Calculated properties

compound  symmetry  case  method  remark  surface formation energy [J/m²]  observed
Cr2AlC  R-3m  (11-20) face, 7.0 Å film  PET-OMat-S (machine-learned potential)  -  2.5  -
AgSnInSe3  Cmcm  (010) face, 13.4 Å film  HSE06  -  0.1  -
HfZr2  Cmcm  (001) face, 5.1 Å film  PET-OMAD-S (machine-learned potential)  -  1.5  -
ordered Ga0.5Al0.5As  P-3m1  (11-20) face, 5.6 Å film  SCAN+rVV10  doubtful: it includes the strain energy of another functional's geometry  0.7  -
LaAu2Zn2  I4/mmm  (100) face, 8.2 Å film  PBEsol  -  1.2  -
TiNbO4  Pmma  (100) surface, 7.8 Å film  LDA  doubtful: it includes the strain energy of another functional's geometry  0.7  -
Fe3Co2Ni  P4mm  (110) surface, 3.5 Å film  HISS  doubtful: it includes the strain energy of another functional's geometry  1.5  -
BeP2  P41212  (001) face, 8.5 Å film  LDA  doubtful: it includes the strain energy of another functional's geometry  1.0  -
La6RhCo  R-3  (11-20) face, 10.1 Å film  r2SCAN  -  0.8  -
ordered Cs0.5Li0.5I  P4/nmm  (100) face, 11.0 Å film  PBEsol+SOC  -  0.1  -
TiMnSb  Pnma  (010) face, 7.6 Å film  MACE-MPA-0 (machine-learned potential)  -  1.2  -
Cs2AgCl  Cmcm  (001) face, 19.5 Å film  HISS  doubtful: it includes the strain energy of another functional's geometry  0.2  -
WRh3  I4/mmm  (100) face, 3.8 Å film  r2SCAN  -  2.7  -
In2GaN3  P-3m1  (11-20) surface, 9.6 Å film  PBEsol  doubtful: the cells may differ in a second way, such as a distortion that only some of them made, so their differences needn't come from the stated change  1.5  -
IrCoCuAl  F-43m  (110) face, 8.2 Å film  HSE06  doubtful: it includes the strain energy of another functional's geometry  1.7  -
LaNi4In6  I-42m  (001) face, 9.5 Å film  PET-OMat-S (machine-learned potential)  -  1.1  -
YScIr  Pnma  (001) face, 17.1 Å film  PBEsol  -  1.2  -
Au2Cu2SnBi  I4mm  (100) face, 8.4 Å film  HSE06  doubtful: it includes the strain energy of another functional's geometry  0.8  -
InAl8  I4/mmm  (001) face, 8.0 Å film  PET-OMat-S (machine-learned potential)  -  0.7  -
LiBeAs  P63mc  (11-20) surface, 5.8 Å film  r²SCAN+D4  doubtful: it includes the strain energy of another functional's geometry  1.0  -
ordered AlAs0.4Sb0.6  R3m  (11-20) face, 8.4 Å film  r²SCAN+SOC  doubtful: it includes the strain energy of another functional's geometry  0.6  -
barite (BaSO4)  -  (100) face, 4.4 Å film  optB88-vdW  doubtful: it includes the strain energy of another functional's geometry  0.7  -
Bi  P63/mmc  (10-10) surface, 9.3 Å film  HSE06  doubtful: it includes the strain energy of another functional's geometry  0.2  Bi (phase not stated): mean surface energy = 0.5 J/m² (513 K)
Pb2HgS3  C2/m  (010) face, 14.8 Å film  PBEsol  -  0.2  -